Calculated properties

We ran GGA-PBE on Al incorporated on the Si sublattice in A15 Cr3Si (1 in 8) and found that its density of states N(E) averaged over approximately EF ± 0.4 eV is 0.688 states/eV per atom.

We ran GGA-PBEsol on a neutral C interstitial in CInZr2 MAX phase (32-atom cell) and found that its density of states N(E) averaged over approximately EF ± 0.4 eV is 0.403 states/eV per atom.

We ran GGA-PBE on ThCr2Si2-type As2BaRu2 (space group I4/mmm) and found that its density of states N(E) averaged over approximately EF ± 0.4 eV is 0.412 states/eV per atom.

When Fe (space group Fmmm) (under -1.2% of biaxial strain in the (110) plane) is calculated with GGA-PBE, the density of states N(E) averaged over approximately EF ± 0.4 eV is 1.292 states/eV per atom and the largest atomic spin magnetic moment is 1.509 μB. Measurements on unstrained Fe (γ (fcc), Fm-3m) find an ordered moment of 0.7 μB (for Fe, approximate, metastable γ-Fe at low temperature).

We ran r²SCAN+D3(BJ)-ATM on a neutral Ag-on-Ge antisite (next to 3 Ag and 6 Sc) in ScAgGe (space group P31m) (27-atom cell) and found that its density of states N(E) averaged over approximately EF ± 0.4 eV is 0.373 states/eV per atom.

When a neutral S vacancy (site 5 of 6) in TaMo3S6Se2 (space group Pm) (24-atom cell) is calculated with optB88-vdW, the density of states N(E) averaged over approximately EF ± 0.4 eV is 0.355 states/eV per atom.

We ran GGA-PBE on a neutral missing Rh atom in C15 Rh2Y (24-atom cell) and found that its density of states N(E) averaged over approximately EF ± 0.4 eV is 0.738 states/eV per atom.

We ran GGA-PBEsol on the neutral H interstitial in cubic Be4GaRe (space group F-43m) (24-atom cell) and found that its density of states N(E) averaged over approximately EF ± 0.4 eV is 0.446 states/eV per atom.

When orthorhombic Mo3PtSe8 (space group Pmm2) is calculated with vdW-DF, the density of states N(E) averaged over approximately EF ± 0.4 eV is 0.363 states/eV per atom.

When RbAgF3 (space group Pm-3m) is calculated with r²SCAN, the density of states N(E) averaged over approximately EF ± 0.4 eV is 0.279 states/eV per atom.

When Sb substituting for Pb in SrPbNb2O6 (space group Fm-3m) (1 in 4) is calculated with rSCAN (remark: doubtful: the cell's symmetry or starting geometry may have kept it from a lower structure), the density of states N(E) averaged over approximately EF ± 0.4 eV is 0.360 states/eV per atom.

When orthorhombic NbO4W (space group F222) is calculated with revPBE, the density of states N(E) averaged over approximately EF ± 0.4 eV is 0.264 states/eV per atom and the ΔH_mix relative to NbO2 (I41/amd) and WO2 (I41/amd) is -17.40 meV/atom.

When neutral antisite Se on the W sublattice (site 1 of 3) in orthorhombic NbSe8W3 (space group Pmm2) (24-atom cell) is calculated with PBE+D3(BJ), the density of states N(E) averaged over approximately EF ± 0.4 eV is 0.436 states/eV per atom.

When orthorhombic NiRuSiSn (space group Pmn2_1) is calculated with GGA-PBE, the density of states N(E) averaged over approximately EF ± 0.4 eV is 0.460 states/eV per atom, the shear modulus (VRH average) is 59.74 GPa, the polycrystalline Young's modulus (Hill) is 156.9 GPa and the frequency of the highest optical mode at Γ in the computed cell is 397.2 cm-1.

We ran GGA-PBE on Ni and found that its density of states N(E) averaged over approximately EF ± 0.4 eV is 1.533 states/eV per atom, its degree of spin polarisation around EF is -70.79 % and its largest atomic spin magnetic moment is 0.648 μB. As measured, it has an ordered moment of 0.6 μB (fcc, for Ni, 0 K, neutron diffraction).

When hexagonal GePdTi (space group P-62m) is calculated with GGA-PBEsol, the density of states N(E) averaged over approximately EF ± 0.4 eV is 0.625 states/eV per atom.

When C incorporated on the N sublattice (next to 5 Ta and 1 W) in tetragonal Cr3N4Ta3W2 (space group P4mm) (12.5% C) is calculated with GGA-PBE, the density of states N(E) averaged over approximately EF ± 0.4 eV is 0.382 states/eV per atom.

When monoclinic ordered MoSe0.5Te1.5 (space group P2_1/m) is calculated with rev-vdW-DF2, the density of states N(E) averaged over approximately EF ± 0.4 eV is 0.369 states/eV per atom.

We ran vdW-DF-cx on Hf substituting for Zr in ZrTi3Si4 (space group Pm) (1 in 4) and found that its density of states N(E) averaged over approximately EF ± 0.4 eV is 0.370 states/eV per atom.

When monoclinic ordered ZrSi1.25Ge0.75 (space group Cm) is calculated with GGA-PBEsol, the density of states N(E) averaged over approximately EF ± 0.4 eV is 0.260 states/eV per atom and the ΔH_mix relative to ZrGe2 (Cmcm) and ZrSi2 (Cmcm) is 11.67 meV/atom.

When Sc incorporated on the Zr sublattice in monoclinic CN2Nb2Zr (space group C2/m) (1 in 5) is calculated with r²SCAN, the density of states N(E) averaged over approximately EF ± 0.4 eV is 0.346 states/eV per atom.

We ran GGA-PBEsol on Mo6PtAl (space group Pm-3) and found that its density of states N(E) averaged over approximately EF ± 0.4 eV is 0.656 states/eV per atom.

When neutral antisite Pt on the Si sublattice in monoclinic ordered Pt2Ge0.5Si0.5 (space group C2/m) (24-atom cell) is calculated with vdW-DF-C09, the density of states N(E) averaged over approximately EF ± 0.4 eV is 0.382 states/eV per atom.

When Ta2CN (space group P4/mmm) is calculated with r²SCAN, the density of states N(E) averaged over approximately EF ± 0.4 eV is 0.355 states/eV per atom.